First-principles data

Compound  Symmetry  Method  Formation energy per atom [eV/atom]  expt.
BaPb  Cmcm  revPBE  -0.67  formation enthalpy -150 kJ/mol, or -0.7773 eV/atom